trigonal KCrOsO6 (space group P312, no. 149), (11-20)-oriented surface, 10.2 Å thick film
functional: HSEsol
remark: not the ground state
computed band gap: 0.5 eV

rhombohedral Sc2Pd2Sn (space group R-3m, no. 166)
functional: r2SCAN+SOC
density of states within about 0.2 eV of the Fermi level: 0.209 states/eV per atom

CsCl-type LaTl (space group Pm-3m)
functional: MS-B86bl
density of states within about 0.4 eV of the Fermi level: 0.832 states/eV per atom

rhombohedral V3CrSe8 (space group R-3m, no. 166)
functional: DFT-LDA
density of states within about 0.4 eV of the Fermi level: 0.775 states/eV per atom
largest spin moment on one atom: 0.000 μB

Sc2GeS (space group R-3m)
functional: PET-OMat-S (machine-learned potential)
elastic constant C44: 68.14 GPa
Poisson's ratio (Hill average): 0.290
longitudinal speed of sound in a polycrystal: 5.576 km/s
transverse speed of sound in a polycrystal: 3.031 km/s
elastic Debye temperature: 373.9 K

rhombohedral RbScTl2Cl6 (space group R3, no. 146)
functional: HSE06 hybrid DFT
computed widest gap near the Fermi level: 4.998 eV
computed gap between filled and empty levels: 4.998 eV

orthorhombic SrMg2Pt (space group Cmcm, no. 63), (001)-oriented surface, 12.2 Å thick film
functional: v2-sregTM
density of states within about 0.2 eV of the Fermi level: 0.529 states/eV per atom

monoclinic MgVI4 (space group P2/m, no. 10)
functional: rVV10
lowest optical phonon at the zone centre (negative if imaginary): 64.03 cm⁻¹